Relaxed structures from a DFT study of Tc on Al's site in Al2O3 (R-3c)

They can include metastable forms and reference structures, such as a clean host or a free molecule. Learned potentials proposed many of the starting structures, and made any amorphous part.

A periodic cell (Al75O114Tc, charge +3, net moment 1 μB), relaxed in HSE06:
190
Lattice="4.7596 10.9917 -4.3321 7.1393 -9.6178 -4.3321 -11.8989 -1.374 -4.3321" pbc="T T T"
Al 0.087 -0.01 -11.018
Al 2.402 1.386 -10.581
Al 0.085 -2.77 -10.5
Al -2.393 1.421 -10.53
O -0.946 -4.108 -9.767
O -3.133 -2.855 -9.778
O -0.732 -1.29 -9.782
O -3.297 0.007 -9.766
O -0.727 1.238 -9.759
O -0.925 4.108 -9.752
O -3.102 5.382 -9.754
O -3.123 -5.411 -9.724
O 1.691 -2.856 -9.733
O 4.053 -1.26 -9.738
O 1.472 -0.01 -9.742
O 6.244 0.005 -9.73
O 4.047 1.261 -9.742
O -3.125 2.875 -9.741
O 1.655 2.854 -9.744
Al -4.776 -5.526 -8.878
Al -0.001 -5.504 -8.903
Al -2.384 -1.375 -8.897
Al 2.409 -1.368 -8.882
Al 7.029 -1.44 -8.921
Al 0.006 2.748 -8.903
Al -4.775 2.769 -8.889
Al 4.761 2.757 -8.902
Al -2.377 6.864 -8.917
Tc 9.522 -0.016 -8.468
Al -4.736 -8.254 -8.413
Al -2.383 -4.131 -8.375
Al 2.386 -4.125 -8.417
Al -4.762 0.005 -8.392
Al 0.007 0.004 -8.392
Al 4.752 0.026 -8.412
Al -2.379 4.123 -8.421
Al 2.382 4.117 -8.422
Al -4.727 8.254 -8.431
O -3.835 -9.636 -7.575
O -6.405 -8.386 -7.571
O -1.653 -8.362 -7.578
O -4.032 -6.768 -7.574
O 0.727 -6.76 -7.585
O -6.216 -5.504 -7.578
O -1.456 -5.499 -7.581
O 3.303 -5.495 -7.591
O -4.034 -4.236 -7.58
O 0.724 -4.232 -7.596
O 5.488 -4.228 -7.583
O -6.407 -2.634 -7.59
O -1.653 -2.635 -7.592
O 3.111 -2.632 -7.58
O 7.851 -2.608 -7.582
O -3.835 -1.377 -7.59
O 0.922 -1.375 -7.585
O 5.7 -1.357 -7.566
O 10.287 -1.325 -7.586
O -6.41 -0.111 -7.582
O -1.653 -0.117 -7.593
O 3.112 -0.108 -7.576
O 7.891 -0.025 -7.624
O 10.267 1.422 -7.568
O -4.033 1.49 -7.581
O 0.731 1.487 -7.582
O 5.498 1.496 -7.573
O -1.457 2.743 -7.59
O 8.09 2.746 -7.596
O -6.225 2.755 -7.578
O 3.307 2.751 -7.576
O -4.039 4.013 -7.585
O 0.731 4.01 -7.582
O 5.493 4.01 -7.574
O -6.458 5.634 -7.57
O -1.655 5.607 -7.589
O 3.12 5.61 -7.578
O -3.846 6.868 -7.584
O 0.929 6.874 -7.572
O -6.442 8.096 -7.598
O -1.651 8.128 -7.578
O -4.034 9.725 -7.573
Al 2.373 -6.859 -6.753
Al -0.009 5.484 -6.752
Al -7.134 -6.86 -6.734
Al -2.377 -6.876 -6.734
Al 0.004 -2.75 -6.744
Al 4.738 -2.758 -6.734
Al -4.764 -2.75 -6.741
Al -7.14 1.374 -6.738
Al -2.38 1.377 -6.746
Al 2.38 1.379 -6.735
Al 7.102 1.458 -6.68
Al -4.742 5.483 -6.736
Al 4.777 5.494 -6.744
Al -2.388 9.605 -6.74
Al 9.436 -2.852 -6.649
Al 2.326 -9.604 -6.302
Al -0.001 -5.498 -6.258
Al 4.76 -5.478 -6.276
Al -7.135 -1.371 -6.258
Al -2.38 -1.374 -6.261
Al -4.764 2.75 -6.252
Al 0 2.747 -6.258
Al 2.389 6.819 -6.301
Al -2.396 6.861 -6.274
Al 7.165 6.854 -6.283
Al -4.759 -5.503 -6.245
Al 2.384 -1.37 -6.248
Al 7.077 -1.423 -6.184
Al -9.519 2.708 -6.247
Al 4.734 2.763 -6.249
O 4.066 -9.717 -5.423
O 6.394 -8.162 -5.395
O 1.662 -8.134 -5.412
O -0.921 -6.87 -5.413
O 3.823 -6.842 -5.431
O -3.107 -5.613 -5.414
O 1.647 -5.607 -5.418
O 6.401 -5.63 -5.407
O -5.484 -4.013 -5.414
O -0.726 -4.008 -5.422
O 4.028 -4.01 -5.422
O 6.204 -2.78 -5.4
O -8.052 -2.744 -5.417
O -3.299 -2.746 -5.414
O 1.458 -2.746 -5.418
O -10.247 -1.496 -5.408
O -5.484 -1.489 -5.419
O -0.731 -1.485 -5.415
O 4.041 -1.484 -5.42
O -7.867 0.112 -5.414
O -3.108 0.109 -5.415
O 1.655 0.115 -5.415
O 6.424 0.119 -5.43
O -10.454 1.354 -5.41
O -5.686 1.377 -5.416
O -0.926 1.373 -5.421
O 3.838 1.381 -5.411
O -7.874 2.635 -5.413
O -3.112 2.635 -5.417
O 1.649 2.638 -5.412
O 6.402 2.655 -5.407
O -5.499 4.245 -5.427
O -0.728 4.229 -5.416
O 4.02 4.259 -5.409
O -3.303 5.491 -5.422
O 1.452 5.508 -5.408
O 6.201 5.521 -5.406
O -0.75 6.732 -5.425
O 4.005 6.804 -5.383
O 1.597 8.362 -5.423
O 6.466 8.352 -5.439
O 3.864 9.592 -5.438
Al 4.748 -8.115 -4.591
Al -2.378 -4.13 -4.603
Al 2.384 -4.121 -4.588
Al -9.509 -0.007 -4.569
Al -4.766 0.005 -4.603
Al 0.008 0.005 -4.601
Al 4.754 0.005 -4.57
Al -2.383 4.122 -4.585
Al 2.367 4.121 -4.571
Al 4.907 8.199 -4.627
Al 2.362 -6.854 -4.098
Al -4.773 -2.763 -4.105
Al 0.022 -2.752 -4.11
Al 4.758 -2.751 -4.085
Al -7.145 1.374 -4.092
Al -2.385 1.393 -4.11
Al 2.383 1.38 -4.092
Al -0.01 5.473 -4.099
Al 4.736 5.484 -4.079
O 3.114 -5.391 -3.252
O -1.642 -2.871 -3.256
O 3.112 -2.864 -3.261
O -6.221 -0.01 -3.251
O -1.453 0.013 -3.255
O 3.304 0.005 -3.252
O 0.925 -4.12 -3.246
O -4.038 -1.267 -3.249
O 0.725 -1.259 -3.242
O -4.029 1.251 -3.24
O 0.725 1.271 -3.248
O -1.654 2.861 -3.248
O 3.105 2.868 -3.246
O 0.92 4.129 -3.24
O 3.089 5.399 -3.238
Al -2.37 -1.375 -2.596
Al 2.401 -1.373 -2.426
Al -0.01 2.762 -2.41
Al 0.044 0.039 -1.963

A periodic cell (Al75O114Tc, charge +2, net moment 2 μB), relaxed in HSE06:
190
Lattice="4.7596 10.9917 -4.3321 7.1393 -9.6178 -4.3321 -11.8989 -1.374 -4.3321" pbc="T T T"
Al 0.077 -0.008 -11.024
Al 2.398 1.386 -10.585
Al 0.057 -2.77 -10.535
Al -2.394 1.411 -10.544
O -0.933 -4.118 -9.759
O -3.119 -2.864 -9.755
O -0.728 -1.282 -9.771
O -3.297 0.004 -9.759
O -0.728 1.246 -9.757
O -0.924 4.112 -9.754
O -3.103 5.382 -9.753
O -3.117 -5.401 -9.738
O 1.675 -2.858 -9.74
O 4.041 -1.26 -9.744
O 1.47 -0.004 -9.743
O 6.23 0.002 -9.739
O 4.04 1.263 -9.744
O -3.12 2.871 -9.744
O 1.653 2.857 -9.747
Al -4.77 -5.51 -8.893
Al -0.001 -5.502 -8.904
Al -2.382 -1.377 -8.9
Al 2.398 -1.373 -8.889
Al 7.051 -1.415 -8.899
Al 0.004 2.748 -8.905
Al -4.769 2.759 -8.895
Al 4.758 2.755 -8.903
Al -2.378 6.866 -8.913
Tc 9.537 -0.009 -8.459
Al -4.742 -8.249 -8.418
Al -2.383 -4.125 -8.397
Al 2.382 -4.124 -8.421
Al -4.764 0.001 -8.404
Al 0.003 0.001 -8.4
Al 4.749 0.018 -8.416
Al -2.378 4.123 -8.423
Al 2.38 4.119 -8.425
Al -4.737 8.249 -8.429
O -3.835 -9.63 -7.577
O -6.409 -8.377 -7.579
O -1.652 -8.36 -7.58
O -4.031 -6.764 -7.579
O 0.726 -6.759 -7.584
O -6.216 -5.501 -7.583
O -1.458 -5.497 -7.582
O 3.302 -5.494 -7.59
O -4.033 -4.237 -7.579
O 0.726 -4.233 -7.59
O 5.487 -4.23 -7.584
O -6.41 -2.635 -7.583
O -1.651 -2.635 -7.587
O 3.108 -2.634 -7.58
O 7.853 -2.624 -7.587
O -3.835 -1.376 -7.586
O 0.922 -1.375 -7.584
O 5.677 -1.367 -7.574
O 10.369 -1.407 -7.59
O -6.412 -0.11 -7.578
O -1.652 -0.115 -7.59
O 3.107 -0.109 -7.579
O 7.833 -0.091 -7.555
O -4.032 1.487 -7.583
O 0.729 1.487 -7.584
O 5.488 1.494 -7.576
O 10.268 1.451 -7.558
O -6.221 2.749 -7.58
O -1.457 2.745 -7.59
O 8.083 2.742 -7.597
O 3.303 2.751 -7.578
O -4.033 4.009 -7.585
O 0.729 4.011 -7.583
O 5.49 4.01 -7.578
O -6.427 5.615 -7.575
O -1.652 5.608 -7.587
O 3.117 5.609 -7.582
O -3.841 6.868 -7.584
O 0.929 6.874 -7.575
O -6.43 8.106 -7.592
O -1.651 8.13 -7.58
O -4.033 9.727 -7.576
Al 2.374 -6.86 -6.751
Al -7.135 -6.861 -6.738
Al -2.378 -6.871 -6.738
Al 0.003 -2.75 -6.744
Al 4.746 -2.751 -6.735
Al 9.464 -2.818 -6.683
Al -4.763 -2.75 -6.743
Al -7.141 1.372 -6.737
Al -2.38 1.376 -6.746
Al 2.379 1.378 -6.737
Al 7.108 1.421 -6.701
Al -4.744 5.484 -6.738
Al -0.006 5.49 -6.747
Al 4.773 5.494 -6.741
Al -2.386 9.607 -6.739
Al 2.336 -9.608 -6.288
Al -4.759 -5.5 -6.254
Al -0.002 -5.497 -6.259
Al 4.76 -5.478 -6.275
Al -7.137 -1.372 -6.257
Al -2.38 -1.374 -6.262
Al 2.382 -1.371 -6.252
Al -9.518 2.722 -6.253
Al -4.763 2.748 -6.255
Al 0 2.75 -6.26
Al 4.742 2.756 -6.252
Al 2.391 6.828 -6.295
Al -2.39 6.865 -6.269
Al 7.157 6.858 -6.274
Al 7.109 -1.389 -6.216
O 4.045 -9.704 -5.439
O 6.397 -8.155 -5.401
O 1.656 -8.131 -5.413
O -0.923 -6.869 -5.415
O 3.824 -6.843 -5.431
O -3.108 -5.611 -5.416
O 1.647 -5.606 -5.418
O 6.404 -5.622 -5.412
O -5.485 -4.013 -5.415
O -0.727 -4.008 -5.421
O 4.03 -4.008 -5.421
O 6.212 -2.76 -5.41
O -8.056 -2.746 -5.416
O -3.3 -2.747 -5.415
O 1.458 -2.747 -5.418
O -10.245 -1.493 -5.412
O -5.485 -1.488 -5.417
O -0.73 -1.485 -5.416
O 4.034 -1.484 -5.416
O -7.867 0.111 -5.413
O -3.107 0.11 -5.416
O 1.652 0.115 -5.417
O 6.41 0.12 -5.411
O -10.451 1.359 -5.412
O -5.684 1.376 -5.415
O -0.925 1.375 -5.423
O 3.835 1.379 -5.412
O -7.872 2.634 -5.414
O -3.11 2.636 -5.418
O 1.649 2.638 -5.414
O 6.407 2.647 -5.414
O -5.493 4.239 -5.422
O -0.728 4.233 -5.418
O 4.025 4.247 -5.412
O -3.302 5.493 -5.421
O 1.455 5.505 -5.413
O 6.208 5.508 -5.411
O -0.742 6.745 -5.422
O 4.018 6.779 -5.401
O 6.448 8.35 -5.428
O 1.613 8.365 -5.429
O 3.884 9.583 -5.45
Al 4.745 -8.135 -4.596
Al -2.378 -4.128 -4.598
Al 2.384 -4.121 -4.583
Al -9.511 -0.005 -4.571
Al -4.764 0.004 -4.595
Al 0.005 0.005 -4.597
Al 4.753 0.003 -4.569
Al -2.382 4.124 -4.583
Al 2.371 4.12 -4.571
Al 4.865 8.199 -4.6
Al 2.362 -6.859 -4.096
Al -4.769 -2.759 -4.103
Al 0.018 -2.751 -4.106
Al 4.76 -2.747 -4.09
Al -7.143 1.374 -4.093
Al -2.384 1.391 -4.108
Al 2.382 1.378 -4.093
Al -0.006 5.482 -4.096
Al 4.746 5.481 -4.084
O 3.113 -5.39 -3.253
O -1.644 -2.866 -3.257
O 3.112 -2.864 -3.257
O -4.035 -1.265 -3.252
O -6.22 -0.007 -3.25
O -1.45 0.012 -3.261
O 3.302 0.003 -3.25
O 0.925 -4.121 -3.248
O 0.73 -1.258 -3.249
O -4.031 1.256 -3.245
O 0.726 1.269 -3.249
O -1.653 2.861 -3.25
O 3.105 2.862 -3.246
O 0.92 4.125 -3.246
O 3.097 5.386 -3.242
Al -2.369 -1.368 -2.56
Al 2.396 -1.376 -2.42
Al -0.006 2.76 -2.411
Al 0.038 0.029 -1.958

A periodic cell (Al75O114Tc, charge +2, net moment 2 μB), relaxed in HSE06:
190
Lattice="4.7596 10.9917 -4.3321 7.1393 -9.6178 -4.3321 -11.8989 -1.374 -4.3321" pbc="T T T"
Al 0.004 0.001 -11.096
Al 0.012 -2.763 -10.604
Al -2.376 1.389 -10.601
Al 2.38 1.374 -10.589
O -3.117 -2.872 -9.758
O -0.72 -1.266 -9.755
O -3.302 0.004 -9.75
O -0.92 4.125 -9.75
O -3.104 5.388 -9.752
O -3.117 -5.385 -9.746
O -0.926 -4.124 -9.746
O 1.65 -2.864 -9.746
O 4.033 -1.265 -9.745
O 1.459 -0.009 -9.748
O 6.216 -0.001 -9.749
O -0.73 1.253 -9.739
O 4.028 1.259 -9.744
O -3.105 2.862 -9.747
O 1.649 2.858 -9.745
Al -2.38 -1.387 -9.059
Al -4.776 -5.5 -8.91
Al 0.006 -5.505 -8.914
Al 2.392 -1.386 -8.911
Al 7.137 -1.376 -8.912
Al 4.761 2.743 -8.902
Al -4.754 2.761 -8.908
Al -0.001 2.753 -8.909
Al -2.392 6.869 -8.904
Al -2.39 -4.17 -8.455
Al -4.789 0.034 -8.453
Al 0.043 0.008 -8.46
Al -4.759 -8.24 -8.419
Al 2.397 -4.135 -8.44
Al 4.755 -0.002 -8.421
Al 9.519 0 -8.428
Al -2.378 4.137 -8.435
Al 2.381 4.1 -8.419
Al -4.759 8.244 -8.423
O -3.839 -9.615 -7.58
O -6.408 -8.355 -7.579
O -1.656 -8.356 -7.577
O 0.726 -6.766 -7.579
O -4.03 -6.747 -7.579
O -6.213 -5.484 -7.581
O -1.454 -5.496 -7.576
O 3.308 -5.502 -7.585
O 0.751 -4.266 -7.594
O -4.021 -4.211 -7.567
O 5.487 -4.231 -7.585
O -1.599 -2.661 -7.616
O -6.443 -2.639 -7.596
O 3.094 -2.639 -7.58
O 7.866 -2.635 -7.588
O -3.853 -1.398 -7.605
O 0.897 -1.376 -7.566
O 5.678 -1.375 -7.582
O 10.441 -1.373 -7.582
O -6.409 -0.116 -7.578
O -1.678 -0.084 -7.595
O 3.097 -0.117 -7.579
O 7.869 -0.114 -7.582
O -4.024 1.476 -7.573
O 0.721 1.482 -7.578
O 5.485 1.481 -7.579
O 10.247 1.483 -7.58
O -6.211 2.744 -7.579
O 3.303 2.741 -7.578
O 8.065 2.746 -7.583
O -1.451 2.768 -7.587
O -4.025 4.005 -7.583
O 0.733 4.01 -7.581
O 5.49 4.002 -7.577
O -6.409 5.606 -7.583
O -1.646 5.617 -7.59
O 3.117 5.599 -7.577
O -3.838 6.868 -7.585
O 0.936 6.878 -7.592
O -6.411 8.128 -7.586
O -1.667 8.136 -7.578
O -4.036 9.73 -7.579
Al -4.862 -2.789 -6.762
Al 0.09 -2.82 -6.766
Al 9.518 -2.755 -6.763
Al 7.134 1.374 -6.76
Al -7.136 -6.866 -6.745
Al -2.38 -6.875 -6.737
Al 2.379 -6.869 -6.736
Al 4.752 -2.75 -6.749
Al -7.141 1.377 -6.736
Al 2.379 1.375 -6.736
Al -2.387 1.472 -6.733
Al -4.755 5.493 -6.748
Al 0.001 5.496 -6.739
Al 4.767 5.477 -6.723
Al -2.393 9.62 -6.728
Al -4.751 -5.508 -6.255
Al 0.002 -5.523 -6.259
Al 4.757 -5.496 -6.257
Al -7.161 -1.361 -6.257
Tc -2.363 -1.385 -6.293
Al 2.385 -1.36 -6.254
Al 7.121 -1.381 -6.274
Al -9.52 2.745 -6.257
Al 4.758 2.746 -6.257
Al -4.777 2.751 -6.256
Al 0.013 2.761 -6.257
Al -2.381 6.868 -6.257
Al 7.145 6.867 -6.254
Al 2.377 -9.616 -6.238
Al 2.382 6.866 -6.234
O 4.033 -9.732 -5.419
O 1.65 -8.133 -5.412
O 6.409 -8.13 -5.413
O -0.925 -6.872 -5.409
O 3.835 -6.871 -5.418
O -3.101 -5.606 -5.411
O 1.648 -5.608 -5.415
O 6.406 -5.608 -5.412
O -5.473 -4 -5.414
O -0.719 -3.983 -5.425
O 4.026 -4.01 -5.421
O -8.06 -2.747 -5.419
O -3.265 -2.749 -5.393
O 1.441 -2.741 -5.41
O 6.212 -2.747 -5.415
O -10.248 -1.487 -5.416
O -5.474 -1.501 -5.43
O 4.025 -1.487 -5.421
O -0.737 -1.409 -5.423
O -7.87 0.114 -5.411
O -3.144 0.132 -5.389
O 1.645 0.117 -5.409
O 6.416 0.113 -5.41
O -10.444 1.377 -5.41
O -5.687 1.372 -5.411
O -0.939 1.379 -5.421
O 3.837 1.373 -5.414
O -7.87 2.636 -5.414
O -3.114 2.638 -5.41
O 1.653 2.635 -5.412
O 6.416 2.64 -5.416
O -5.487 4.232 -5.421
O -0.728 4.235 -5.417
O 4.034 4.232 -5.412
O -3.3 5.494 -5.419
O 1.458 5.496 -5.418
O 6.219 5.497 -5.411
O -0.725 6.759 -5.425
O 4.033 6.758 -5.418
O 1.654 8.357 -5.424
O 6.41 8.357 -5.424
O 3.836 9.615 -5.421
Al 4.758 -8.241 -4.576
Al 2.391 -4.139 -4.572
Al -9.523 0.001 -4.57
Al 4.752 -0.002 -4.581
Al -2.373 4.134 -4.571
Al 2.381 4.124 -4.571
Al 4.764 8.242 -4.577
Al -2.338 -4.186 -4.526
Al -4.815 0.003 -4.535
Al 0.033 0.079 -4.517
Al 2.38 -6.874 -4.088
Al 4.742 -2.757 -4.108
Al -7.155 1.378 -4.087
Al -2.381 1.407 -4.051
Al 2.398 1.388 -4.087
Al 0 5.496 -4.092
Al 4.762 5.492 -4.086
Al -4.8 -2.754 -4.047
Al 0.046 -2.789 -4.037
O 3.114 -5.386 -3.252
O -1.634 -2.852 -3.273
O 3.097 -2.862 -3.258
O -4.031 -1.269 -3.262
O 0.718 -1.259 -3.261
O -1.459 0.009 -3.257
O 3.11 5.383 -3.25
O 0.933 -4.146 -3.241
O -6.225 -0.004 -3.248
O 3.298 0.004 -3.248
O -4.036 1.257 -3.245
O 0.737 1.274 -3.239
O -1.643 2.87 -3.244
O 3.112 2.864 -3.246
O 0.925 4.126 -3.247
Al -2.379 -1.372 -2.402
Al 2.381 -1.374 -2.407
Al 0.005 2.761 -2.394
Al -0.001 0.003 -1.898

A periodic cell (Al75O114Tc, net moment 2 μB), relaxed in HSE06:
190
Lattice="4.7596 10.9917 -4.3321 7.1393 -9.6178 -4.3321 -11.8989 -1.374 -4.3321" pbc="T T T"
Al 0.002 0 -11.088
Al 0.005 -2.756 -10.6
Al -2.375 1.378 -10.596
Al 2.383 1.372 -10.591
O -3.114 -5.388 -9.75
O -0.921 -4.137 -9.769
O -3.108 -2.866 -9.767
O -0.718 -1.259 -9.775
O -3.305 -0.002 -9.765
O 1.464 -0.004 -9.751
O -0.715 1.27 -9.769
O 1.65 -2.86 -9.749
O 4.032 -1.261 -9.747
O 6.217 0.002 -9.748
O 4.031 1.261 -9.746
O -3.108 2.857 -9.748
O 1.652 2.852 -9.747
O -0.925 4.119 -9.749
O -3.115 5.377 -9.746
Al -2.366 -1.379 -8.972
Al -4.767 -5.499 -8.904
Al 0.002 -5.498 -8.909
Al 2.385 -1.379 -8.905
Al 7.139 -1.375 -8.909
Al -0.001 2.75 -8.907
Al 4.758 2.747 -8.903
Al -4.758 2.754 -8.903
Al -2.393 6.864 -8.903
Al -4.759 -8.245 -8.424
Al -2.385 -4.152 -8.443
Al 2.384 -4.124 -8.427
Al -4.775 0.015 -8.444
Al 0.026 0.011 -8.449
Al 4.76 0 -8.423
Al 9.519 0 -8.433
Al -2.38 4.124 -8.424
Al 2.378 4.111 -8.423
Al -4.759 8.246 -8.423
O -1.593 -2.689 -7.666
O -1.64 -0.026 -7.667
O -3.834 -9.619 -7.587
O -6.412 -8.356 -7.584
O -1.653 -8.357 -7.58
O -4.033 -6.762 -7.581
O 0.725 -6.757 -7.578
O -6.219 -5.501 -7.586
O -1.459 -5.507 -7.584
O 3.303 -5.49 -7.575
O -4.033 -4.239 -7.583
O 0.738 -4.245 -7.585
O 5.49 -4.232 -7.581
O -6.419 -2.64 -7.582
O 3.11 -2.635 -7.584
O 7.868 -2.637 -7.586
O -3.885 -1.399 -7.636
O 0.923 -1.372 -7.584
O 5.682 -1.374 -7.583
O 10.443 -1.375 -7.59
O -6.412 -0.109 -7.583
O 3.11 -0.112 -7.58
O 7.868 -0.113 -7.588
O -4.035 1.488 -7.583
O 0.736 1.488 -7.584
O 5.488 1.486 -7.582
O 10.248 1.486 -7.589
O -6.218 2.75 -7.581
O 3.304 2.745 -7.579
O 8.062 2.748 -7.584
O -1.454 2.761 -7.581
O -4.034 4.012 -7.586
O 0.73 4.006 -7.579
O 5.487 4.01 -7.577
O -6.409 5.607 -7.586
O -1.656 5.606 -7.576
O 3.109 5.601 -7.582
O -3.839 6.871 -7.582
O 0.917 6.852 -7.555
O -6.409 8.13 -7.589
O -1.655 8.13 -7.577
O -4.029 9.729 -7.579
Al 9.521 -2.749 -6.752
Al 7.14 1.373 -6.751
Al -7.141 -6.871 -6.739
Al -2.383 -6.875 -6.736
Al 2.374 -6.86 -6.73
Al -4.788 -2.775 -6.721
Al 0.033 -2.767 -6.744
Al 4.76 -2.748 -6.739
Al -7.139 1.377 -6.736
Al -2.386 1.406 -6.73
Al 2.383 1.374 -6.736
Al -4.758 5.496 -6.741
Al -0.005 5.488 -6.731
Al 4.758 5.494 -6.737
Al -2.38 9.618 -6.736
Al 2.381 -9.61 -6.251
Al -4.762 -5.503 -6.254
Al -0.004 -5.502 -6.259
Al 4.76 -5.496 -6.256
Al -7.141 -1.371 -6.257
Tc -2.364 -1.36 -6.292
Al 2.384 -1.372 -6.254
Al 7.135 -1.375 -6.264
Al -9.521 2.746 -6.259
Al 0.003 2.747 -6.259
Al 4.761 2.749 -6.258
Al -4.762 2.751 -6.253
Al -2.379 6.871 -6.257
Al 2.373 6.867 -6.254
Al 7.138 6.868 -6.257
O 4.033 -9.729 -5.417
O 1.647 -8.131 -5.405
O 6.411 -8.133 -5.417
O -0.923 -6.873 -5.413
O 3.837 -6.865 -5.409
O -3.111 -5.629 -5.411
O 1.648 -5.61 -5.412
O 6.411 -5.609 -5.415
O -5.525 -4.034 -5.419
O -0.729 -4.007 -5.422
O 4.036 -4.011 -5.414
O -3.383 -2.862 -5.364
O 1.484 -2.765 -5.419
O -8.065 -2.746 -5.413
O 6.217 -2.747 -5.416
O -10.245 -1.484 -5.41
O -5.492 -1.489 -5.417
O -0.61 -1.489 -5.367
O 4.033 -1.486 -5.416
O -7.87 0.113 -5.414
O 1.665 0.119 -5.41
O 6.405 0.115 -5.426
O -3.179 0.246 -5.362
O -10.442 1.374 -5.415
O -5.698 1.385 -5.409
O -0.924 1.375 -5.419
O 3.843 1.377 -5.414
O -7.874 2.637 -5.415
O 1.653 2.636 -5.414
O 6.412 2.64 -5.418
O -3.108 2.682 -5.418
O -5.488 4.236 -5.417
O -0.724 4.235 -5.412
O 4.031 4.233 -5.415
O -3.304 5.505 -5.414
O 1.459 5.492 -5.408
O 6.215 5.495 -5.416
O -0.732 6.756 -5.411
O 4.029 6.757 -5.419
O 1.65 8.357 -5.419
O 6.413 8.353 -5.414
O 3.836 9.616 -5.419
Al 4.759 -8.242 -4.576
Al -2.377 -4.151 -4.562
Al 2.389 -4.13 -4.572
Al -9.519 0.001 -4.572
Al -4.789 0.005 -4.554
Al 4.76 -0.002 -4.573
Al -2.377 4.138 -4.571
Al 2.381 4.121 -4.572
Al 4.761 8.243 -4.579
Al 0.023 0.029 -4.549
Al 2.377 -6.872 -4.089
Al -4.765 -2.766 -4.075
Al 4.757 -2.751 -4.092
Al 0.018 -2.749 -4.076
Al -7.147 1.38 -4.09
Al -2.399 1.394 -4.076
Al 2.392 1.378 -4.09
Al 0.003 5.495 -4.09
Al 4.759 5.495 -4.092
O -1.651 -2.862 -3.256
O -4.035 -1.259 -3.252
O -1.456 0.005 -3.254
O 3.107 5.381 -3.254
O 3.107 -5.386 -3.249
O 0.925 -4.126 -3.247
O 3.111 -2.863 -3.246
O 0.743 -1.259 -3.227
O -6.224 0.003 -3.246
O 3.306 0.002 -3.247
O -4.044 1.279 -3.217
O 0.736 1.267 -3.247
O -1.65 2.865 -3.245
O 3.11 2.861 -3.248
O 0.923 4.12 -3.246
Al -2.381 -1.373 -2.417
Al 2.388 -1.375 -2.401
Al 0 2.75 -2.404
Al 0.004 -0.004 -1.918
